Simulation summary

Cu_int inside the layer in free-standing InSe monolayer / HSE06 (remark: the same atoms are lower as another defect; such sites, shapes and spins missed their lab check) / total spin magnetisation (q = +1) 0.0 μ_B / distance from Cu to the nearest Se atom, charge state q = +1 2.38 Å / Bader (QTAIM) charge of the Cu atom, q = +1 0.15 e / total spin magnetisation (q = -1) 0.0 μ_B / distance from Cu to the nearest Se atom, charge state q = -1 2.31 Å / Bader (QTAIM) charge of the Cu atom, q = -1 -0.04 e
a C dangling bond (backed by three Si, a C adatom over a second-layer C) with N in place of the C near the interface of SiO2 on the polar faces of 4H-SiC, 0.4 Å into the amorphous SiO2 from interface 1, the Si face, (0001), of 4H-SiC against SiO2 / HSE06 (remark: one site in one model) / total spin moment in charge state 0 0.00 μ_B / N–Si bond length, the shortest bond of the N atom, in charge state 0 1.773 Å / IAO charge on the nitrogen atom (q = 0) -1.04 e